According to HSE06, an O vacancy near the interface of orthorhombic HfO2(100) on amorphous SiO2 (interface 1, 5.8 Å deep in orthorhombic HfO2, Hf coordination 3) (remark: one site in one model; this method missed its lab check) has a transition level above valence band of orthorhombic HfO2 (-1/-2) of 5.33 eV, a transition level below conduction band of orthorhombic HfO2 (-1/-2) of 0.70 eV, a transition level above valence band of amorphous SiO2 (-1/-2) of 5.92 eV and a transition level below conduction band of amorphous SiO2 (-1/-2) of 1.55 eV.